Simulation summary

With r²SCAN, we obtain for an O atom (bonded to 4 In and 1 Zn; 2.56 Å from the defect) at an O vacancy holding one H (charge +1; as H on metal; the missing O was bonded to 2 In and 1 Ga; nearest metals Ga at 1.8 Å, In at 2.0 Å, In at 2.4 Å, Zn at 3.2 Å and Zn at 3.3 Å) in amorphous phase of InGaZnO4 (3 K/ps quench) (remark: such values missed their lab check; a learned potential made the glass) a quadrupole coupling C_Q of ¹⁷O of -1.03 MHz and a field-gradient asymmetry η of 0.62.